DFT results

monoclinic CoIr6Pt (space group C2/m); DFT-r2SCAN; avg. Bader vol. (Co): 9.3 Å3; avg. Bader vol. (Ir): 14.7 Å3; avg. Bader vol. (Pt): 14.5 Å3
orthorhombic Ca3Ni2Si2 (space group Pbcm); DFT-r2SCAN; number of 3d electrons per nickel atom in filled states: 9.0; normalized first moment of the occupied Ni 3d projected density of states about EF: -1.92 eV; number of 3p electrons per silicon atom in filled states: 3.9; normalized first moment of the occupied Si 3p projected density of states about EF: -2.43 eV
orthorhombic Hf2Cr4Ge5 (space group Ibam); DFT-r2SCAN; volume per atom: 15.7 Å^3/atom
tetragonal BaMnF4 (space group I41/amd); r²SCAN+U; valence-band hole effective mass within the ab plane: 7.0 m_e
orthorhombic SrAg2AuIn (space group Imm2); DFT-r2SCAN; bulk modulus B: 63 GPa
cubic SrSnO3 (space group Pm-3m); DFT-r2SCAN; electron density-of-states effective mass: 0.23 m_e; effective density of states in the conduction band at room temperature: 2.7e+18 per cm³; energy separation to the next conduction band: 3.59 eV; effective mass of holes: 1.9 m_e; hole DOS effective mass: 5.4 m_e; effective density of states in the valence band at room temperature: 3.2e+20 per cm³
hexagonal Sm2Mn12P7 (space group P-6); DFT-r2SCAN; avg. Bader vol. (Sm): 16.9 Å3; avg. Bader vol. (Mn): 11.6 Å3; avg. Bader vol. (P): 18.6 Å3
WC-type ZrS; DFT-r2SCAN; ε2^inter(3 eV): 13; ε2^inter(5 eV): 5.9